DFT results

| Compound | System | Theory | Remark | O 1s core ionization energy (relative to the vacuum level of the surface with no adsorbate, calibrated using one experimental peak) [eV] | O 1s binding energy shift relative to the substrate peak [eV] |
|---|---|---|---|---|---|
| fluorinated (110) face of rutile-phase SnO2 carrying 4.7 terminal and 4.7 bridging fluorine atoms per square nanometer | O atom (in Cl2MoO2; bonded to Mo, and to Sn of the surface) of reacted MoO2Cl2 (turned into Cl2FMoO2 (with F from the slab, on F and Sn)), areal coverage of 0.78 per square nanometer | PBEsol ΔSCF on r²SCAN+rVV10 geometries | its lab check passed, but had no case like this; other products may be lower | 537.23 | -1.29 |
| hydroxylated (001) face of anatase-phase TiO2 bearing 4.7 terminal OH groups per square nanometer | O atom (in C3H6O; bonded to C, and to Ti of the surface; accepting an H bond from O) of reacted acetone (turned into C3H7O2 (with OH from the slab, on Ti)), areal coverage of 0.78 per square nanometer | HSE06 ΔSCF on r²SCAN+rVV10 geometries | the real surface's full reconstruction is left out; other products may be lower | 536.79 | 1.04 |